Computed values

Q: What does DFT-PBEsol give for Sr2MgB2Se6 (#12)?
A: The average Se-site bond length (first coordination sphere) is 1.942 Å.

Q: What does DFT-PBEsol give for ordered W0.25Mo0.75 (#65) (-4.5% uniaxial strain along [010])?
A: The lowest zone-center optical phonon frequency (negative if imaginary) is 94.66 cm^-1.

Task: estimate the HSEsol result for Hf2ZrVSe8 (P-3m1).
Answer: maximum atom-resolved spin moment 1.380 Bohr magnetons

Task: estimate the DFT-PBEsol result for Cd3Cu3S5Se (#8).
Answer: mean distance d_avg of the 4 nearest atoms from the Cu site 2.301 Å

Task: estimate the HSE06@PBE result for a 2D form of Sn3CdO4 (on the lattice of Sn3ZnO4) (remark: doubtful).
Answer: electron affinity χ 3.72 eV

Task: estimate the PBE+D3(BJ) result for TiMoS2Te2 (#187) (+1.5% biaxial strain in the (0001) plane, other dimensions held).
Answer: magnetic moment 0.04 μ_B/atom

Task: estimate the HSE06@PBE result for Zn2SeTe (R3m) (+1% uniaxial strain along [0001]).
Answer: calculated E_g 1.33 eV
Experiment gives unstrained ZnSe0.5Te0.5 (alloy, F-43m) a band gap of 2.12 eV.

Q: What does DFT-PBE give for a 2D form of MoSSe (+2% biaxial strain in its plane)?
A: The lowest zone-center optical phonon frequency (negative if imaginary) is 196.5 cm^-1.